{"compound": "AgCuMg3RhY3", "space_group": "P-6", "method": "r²SCAN", "heat of formation [eV per atom]": -0.40}
{"compound": "Hg2I6Tl2U", "space_group": "C2/m", "method": "r2SCAN+rVV10", "heat of formation [eV per atom]": -0.68}
{"compound": "KNdO8W2", "space_group": "C2/m", "method": "r2SCAN shifted to the HSE06 gap", "refractive index along c* at a wavelength of 589 nm": 2.06, "refractive index along the b axis at 589 nm": 2.07, "refractive index n_a at 589 nm": 2.08, "experiment": "KNdO8W2 (C2/c): refractive index 1.857 (at 589 nm)"}
{"compound": "AgMn7O12", "space_group": "Im-3", "method": "r2SCAN+U", "reflectivity at 450 nm [%]": 22, "reflectivity at 550 nm [%]": 19, "reflectivity at 633 nm [%]": 22, "reflectivity at 650 nm [%]": 22}
{"compound": "C20H20Cl2N2O4", "space_group": "P-1", "method": "r2SCAN + spin-orbit coupling", "spin-splitting energy ΔE (VB) [meV]": 0.00, "coefficient α of the SOC-induced valence-band spin splitting [eV Å]": 0.00, "CB spin splitting [meV]": 0.00, "spin-splitting coefficient α for conduction electrons [eV Å]": 0.00}
{"compound": "CuO5Se2", "space_group": "Pbcn", "method": "r²SCAN", "computed minimum direct energy gap [eV]": 0.93}
{"compound": "Ba4GdO12Tc3", "space_group": "C2/m", "method": "r²SCAN", "first-neighbor distance r(Tc–O) [angstrom]": 1.90, "first-neighbor distance r(Gd–O) [angstrom]": 2.24, "first-neighbor distance r(Ba–O) [angstrom]": 2.71}
{"compound": "AgGe3Te4", "space_group": "Pm", "method": "r2SCAN+rVV10", "Bader volume averaged over Ag sites [Å³]": 20.4, "Bader volume averaged over Ge sites [Å³]": 19.8, "Bader volume averaged over Te sites [Å³]": 31.5}
{"compound": "CsMo2O2(PO4)(P2O7)", "space_group": "P2/c", "method": "r2SCAN+U", "energy separation to the next valence band of the same spin [eV]": 0.00}
{"compound": "CoMoO3(SeO3)·H2O", "space_group": "P-1", "method": "r2SCAN+U", "number of electrons in occupied 3d states per Co atom": 7.1, "centre of gravity of the occupied Co 3d states with respect to the top of the valence band [eV]": -2.22, "number of electrons in occupied 4d states per Mo atom": 3.3, "centre of gravity of the occupied Mo 4d states with respect to the top of the valence band [eV]": -4.67, "number of electrons in occupied 1s states per H atom": 0.4, "centre of gravity of the occupied H 1s states with respect to the top of the valence band [eV]": -7.50}
{"compound": "Ti2NbO6", "space_group": "P-31m", "method": "r2SCAN+U shifted to the HSE06 gap", "ordinary-ray index of refraction at a wavelength of 589 nm": 2.51, "refractive index for 589 nm light polarised parallel to the c-axis": 2.30}
{"compound": "Al12Ba6Bi2O27", "space_group": "R3", "method": "r²SCAN", "B/G ratio": 1.90, "v_l [km s⁻¹]": 5.65, "S-wave velocity V_S [km s⁻¹]": 3.14, "average speed of sound [km s⁻¹]": 3.50, "Θ_D [K]": 422, "minimum lattice thermal conductivity [W/(m·K)]": 1.1}
{"compound": "C7Y4", "space_group": "P2_1/c", "method": "r²SCAN", "elastic stiffness C46 [GPa]": 13.0}
{"compound": "Au3Sn2Ti4", "space_group": "C2/m", "method": "r²SCAN", "unscreened plasma frequency [eV]": 1.69, "RMS Fermi velocity [×10⁵ m/s]": 2.50, "ρ_0λ product [×10⁻¹⁶ Ω m²]": 46.5, "ħω_p,min [eV]": 1.02, "largest principal plasma frequency [eV]": 2.34, "ρλ along the most favorable axis [×10⁻¹⁶ Ω m²]": 26.4}
{"compound": "Cs3Gd(PO4)2", "space_group": "P21", "method": "r²SCAN", "heat of formation [eV per atom]": -2.76}
{"compound": "InSn3Te4", "space_group": "P4/mmm", "method": "r2SCAN+rVV10", "real dielectric function ε_1(633 nm)": -11, "imaginary part of the dielectric constant at a wavelength of 633 nm": 48}
{"compound": "CuMg2Pd3", "space_group": "P4/mmm", "method": "r²SCAN", "Pd 4d contribution to N(E_F) in states per eV per Pd atom": 0.16, "Cu 3d contribution to N(E_F) in states per eV per Cu atom": 0.11}
{"compound": "RaPbBr4", "space_group": "P4/mmm", "method": "HSE06", "computed E_gap [eV]": 3.50}
{"compound": "Cs2RbLuF6", "space_group": "Fm-3m", "method": "r2SCAN + spin-orbit coupling", "spin-splitting energy ΔE (VB) [meV]": 0.00, "coefficient α of the SOC-induced valence-band spin splitting [eV Å]": 0.00, "CB spin splitting [meV]": 0.00, "spin-splitting coefficient α for conduction electrons [eV Å]": 0.00}
{"compound": "CuKO2Pd", "space_group": "Imma", "method": "r2SCAN + spin-orbit coupling", "spin-splitting energy ΔE (VB) [meV]": 0.00, "coefficient α of the SOC-induced valence-band spin splitting [eV Å]": 0.00, "CB spin splitting [meV]": 0.00, "spin-splitting coefficient α for conduction electrons [eV Å]": 0.00}
{"compound": "Cd3P3Y", "space_group": "P6_3/mmc", "method": "r2SCAN + spin-orbit coupling", "spin-splitting energy ΔE (VB) [meV]": 0.00, "coefficient α of the SOC-induced valence-band spin splitting [eV Å]": 0.00, "CB spin splitting [meV]": 0.00, "spin-splitting coefficient α for conduction electrons [eV Å]": 0.00}
{"compound": "ordered LaIn1.5Ga0.5", "space_group": "Fmmm", "method": "r²SCAN", "bare intraband plasma frequency ħω_p [eV]": 3.48, "smallest eigenvalue of the unscreened plasma frequency tensor [eV]": 2.95, "ħω of the lowest plasmon [eV]": 11.86, "α_s (opaque sample) [%]": 50, "VLT (10 nm film) [%]": 31, "bandwidth of hyperbolic dispersion [eV]": 0.00}
{"compound": "Ir3PdSi4Y2", "space_group": "P-4m2", "method": "r²SCAN", "Y 4d contribution to N(E_F) in states per eV per Y atom": 0.56, "Ir 5d contribution to N(E_F) in states per eV per Ir atom": 0.40, "Pd 4d contribution to N(E_F) in states per eV per Pd atom": 0.30, "Si 3p contribution to N(E_F) in states per eV per Si atom": 0.28}
{"compound": "MgO5Ti2", "space_group": "Cmc2_1", "method": "r²SCAN", "elastic stiffness C11 [GPa]": 321, "elastic stiffness C12 [GPa]": 141, "elastic stiffness C13 [GPa]": 134, "elastic stiffness C22 [GPa]": 266, "elastic stiffness C23 [GPa]": 83.6, "elastic stiffness C33 [GPa]": 300}
{"compound": "C11H16Cl2CuN4", "space_group": "P-1", "method": "r2SCAN+rVV10 shifted to the HSE06 gap", "refractive index at 589 nm at 38° to the c axis": 1.64, "refractive index at 589 nm in a direction 46° from the b axis": 1.80, "n(589 nm) at 13° from the a axis": 1.82}
{"compound": "B2O6SrTe", "space_group": "R-3", "method": "r²SCAN", "main component V_zz of the EFG tensor at Sr [×10²¹ V/m²]": -5.07, "η_Q(Sr)": 0.00, "magnitude of the Sr quadrupole coupling constant [MHz]": 37.4, "frequency of the uppermost Sr NQR line [MHz]": 6.23, "main component V_zz of the EFG tensor at B [×10²¹ V/m²]": 2.62, "η_Q(B)": 0.00}
{"compound": "F6LiPbRh", "space_group": "P-31c", "method": "r2SCAN shifted to the HSE06 gap", "zero-frequency electronic refractive index": 1.69, "high-frequency dielectric constant": 2.84, "index of refraction n for 589 nm light": 1.71, "birefringence in the long-wavelength limit": 0.018, "refractive-index anisotropy at 589 nm": 0.021, "Abbe value": 34}
{"compound": "ClFHRb3", "space_group": "P2_1/m", "method": "r2SCAN+rVV10", "hole effective mass along [010] [m_e]": 3.3, "hole effective mass along the a axis [m_e]": 9.6}
{"compound": "Ba4Nb3VO12", "space_group": "Im-3m", "method": "HSE06", "computed E_gap [eV]": 0.00}
{"compound": "BaBiIO2", "space_group": "Cmcm", "method": "r²SCAN", "B/G ratio": 1.90, "v_l [km s⁻¹]": 3.10, "S-wave velocity V_S [km s⁻¹]": 1.73, "average speed of sound [km s⁻¹]": 1.92, "Θ_D [K]": 194, "minimum lattice thermal conductivity [W/(m·K)]": 0.42}
{"compound": "Cd(NO3)2·4H2O", "space_group": "Fdd2", "method": "HSE06", "computed minimum direct energy gap [eV]": 5.73, "computed band gap including spin-orbit coupling [eV]": 5.69}
{"compound": "LaSc2Se4", "space_group": "Cmcm", "method": "r²SCAN", "reflectivity at 450 nm [%]": 30, "reflectivity at 550 nm [%]": 22, "reflectivity at 633 nm [%]": 19, "reflectivity at 650 nm [%]": 18}